{"compound": "BaSrSe2O6", "space_group": "R-3", "method": "rMS-RPBEl", "calculated VBM–CBM gap [eV]": 4.52}
{"compound": "In3Al3NP5", "space_group": "P3m1", "system": "at 1.5 GPa", "method": "DFT-r2SCAN", "lattice constant a [Å]": 3.893, "lattice parameter c [Å]": 19.16, "mass per unit volume [g/cm^3]": 3.924, "average distance from each atom to its closest neighbor [Å]": 2.328, "distance from phosphorus to the closest atom in its first coordination shell [Å]": 2.338, "maximum first-shell P–neighbour separation r_max [Å]": 2.551}
{"compound": "Pb3SnSe2Te2", "space_group": "R3m", "method": "PET-MAD-S 1.6 (machine-learned potential)", "C44 [GPa]": 32.45, "Poisson's ratio νH in the Hill approximation": 0.285, "longitudinal acoustic velocity (polycrystalline average) [km s⁻¹]": 3.012, "transverse wave speed cT in a polycrystalline solid [km s⁻¹]": 1.652, "Debye temperature derived from elastic moduli [K]": 173.0}
{"compound": "beryllium copper gallium telluride Be2CuGaTe4", "space_group": "I-42m", "method": "DFT-HSE06", "calculated VBM–CBM gap [eV]": 1.62}
{"compound": "In5PSb4", "space_group": "I-4", "method": "DFT-r2SCAN", "calculated minimum direct energy gap [eV]": 0.171}
{"compound": "Sr-Au-Zn-Sn compound SrAuZn2Sn", "space_group": "I4mm", "method": "MGGAC", "near-Fermi-level density of states (DOS, window half-width ≈ 0.2 eV) [states/eV per atom]": 0.322}
{"compound": "hexagonal BaBr2", "system": "uniaxial [1-100] strain of +1.5%", "method": "PBE0", "calculated minimum direct energy gap [eV]": 5.639}
{"compound": "strontium beryllium nitride SrBe2N2", "space_group": "I4/mcm", "system": "lattice parameters set to BaBe2N2 values", "method": "DFT-r2SCAN", "average distance from each atom to its closest neighbor [Å]": 1.897, "mean distance d_avg of the 16 nearest atoms from the Sr site [Å]": 3.018}
{"compound": "Ti-Sn compound Ti3Sn", "space_group": "Pm-3m", "system": "(001) plane strained biaxially by +0.8%", "method": "WC", "near-Fermi-level density of states (DOS, window half-width ≈ 0.2 eV) [states/eV per atom]": 1.463, "average band velocity magnitude at EF [10⁵ m/s]": 2.003, "strain energy Es [meV atom⁻¹]": 0.155, "average of the two in-plane principal stresses (tension taken as positive) [GPa]": 0.242}
{"compound": "GaAl3PAs3", "space_group": "Cm", "system": "-1.5% biaxial strain in the (010) plane", "method": "PET-OMAD-S (machine-learned potential)", "strain energy Es [meV atom⁻¹]": 4.471, "average of the two in-plane principal stresses (tension taken as positive) [GPa]": -2.156}
{"compound": "HgZn5S4Te2", "space_group": "R3", "method": "DFT-r2SCAN", "atomic volume [Å³/atom]": 23.4}
{"compound": "yttrium gallium nitride Y4GaN5", "space_group": "C2/m", "method": "SOGGA", "calculated VBM–CBM gap [eV]": 0.47}
{"compound": "hexagonal W2N3", "method": "rVV10", "near-Fermi-level density of states (DOS, window half-width ≈ 0.2 eV) [states/eV per atom]": 0.405}
{"compound": "La-Ag-Zn compound La2AgZn3", "space_group": "P-6m2", "method": "PET-OMAD-S (machine-learned potential)", "remark": "doubtful: it relaxed to a cell whose proportions differ from the given one's by over 8%", "atomic volume [Å³/atom]": 21.4}
{"compound": "zirconium copper arsenide Zr2CuAs4", "space_group": "P-4m2", "system": "(001)-plane biaxial strain: +1.5%, cell clamped out of plane", "method": "DFT-HSE06", "near-Fermi-level density of states (DOS, window half-width ≈ 0.2 eV) [states/eV per atom]": 0.166, "strain energy Es [meV atom⁻¹]": 7.427, "average of the two in-plane principal stresses (tension taken as positive) [GPa]": 4.132}
{"compound": "cesium platinum fluoride Cs2PtF6", "space_group": "Fm-3m", "method": "PET-MAD-S 1.6 (machine-learned potential)", "atomic volume [Å³/atom]": 20.4}
{"compound": "Ta-Ru-Ni-Al compound TaRuNiAl", "space_group": "F-43m", "method": "DFT (LDA)", "average band velocity magnitude at EF [10⁵ m/s]": 3.292}
{"compound": "Y2TeSe", "space_group": "R3m", "system": "uniaxial [11-20] strain of -0.75%", "method": "DFT-r2SCAN", "atomic volume [Å³/atom]": 26.5}
{"compound": "Ge3Sn", "space_group": "P3m1", "method": "optB88-vdW", "near-Fermi-level density of states (DOS, window half-width ≈ 0.2 eV) [states/eV per atom]": 0.109}
{"compound": "tantalum tungsten titanium carbide Ta2WTiC4", "space_group": "Cmmm", "method": "PBEsol+DMFT", "calculated VBM–CBM gap [eV]": 0.00}
{"compound": "Pt2CuGa", "space_group": "Fmmm", "method": "PET-OMat-S (machine-learned potential)", "atomic volume [Å³/atom]": 14.3}
{"compound": "Y-Pd compound YPd", "space_group": "Cmcm", "system": "uniaxial [010] strain of -1.2%", "method": "DFT-PBEsol", "lowest zone-centre optic mode frequency (negative when imaginary) [cm-1]": 94.41}
{"compound": "LaSbAs", "space_group": "P-6m2", "method": "AM05", "atomic volume [Å³/atom]": 26.6}
{"compound": "Sr-Au-Ga compound Sr2Au3Ga", "space_group": "Pmm2", "method": "DFT-r2SCAN", "Debye temperature derived from elastic moduli [K]": 165.0}
{"compound": "magnesium mercury zinc selenide Mg2HgZn5Se8", "space_group": "P3m1", "method": "HISS", "me* [m_e]": 0.16}
{"compound": "Pd4CuIn3", "space_group": "P4/mmm", "method": "DFT-HSE06", "remark": "doubtful: it includes the strain energy of another functional's geometry", "enthalpy of formation [eV/atom]": -0.62}
{"compound": "Sc4Al3GaO12", "space_group": "P-1", "method": "B3LYP", "atomic volume [Å³/atom]": 9.7}
{"compound": "bismuth tungsten oxide Bi6WO12", "space_group": "R-3", "method": "DFT-PBEsol", "atomic volume [Å³/atom]": 15.1}
{"compound": "Cs2MgI3Br", "space_group": "Immm", "method": "DFT-PBEsol", "GH [GPa]": 5.65, "aggregate Young's modulus Y (VRH) [GPa]": 15.00, "maximum phonon frequency at Γ (simulation cell) [cm-1]": 186.6, "energy relative to the composition-weighted average of Cs2MgBr4 and Cs2MgI4 in their I4/mmm forms [meV atom⁻¹]": -5.067, "Poisson's ratio νH in the Hill approximation": 0.328, "longitudinal acoustic velocity (polycrystalline average) [km s⁻¹]": 2.274}
{"compound": "In2Ga2PSb3", "space_group": "P3m1", "system": "under uniaxial strain of +1.6% in the [0001] direction, other dimensions fixed", "method": "DFT-r2SCAN", "lowest zone-centre optic mode frequency (negative when imaginary) [cm-1]": 30.64}
{"compound": "copper molybdenum bromide Cu2MoBr6", "space_group": "R-3", "method": "r2SCAN+D3(BJ)", "enthalpy of formation [eV/atom]": -0.71}
{"compound": "Nb", "space_group": "Fddd", "system": "at 6 GPa", "method": "DFT-HSE06", "near-Fermi-level density of states (DOS, window half-width ≈ 0.2 eV) [states/eV per atom]": 0.870, "average band velocity magnitude at EF [10⁵ m/s]": 6.604}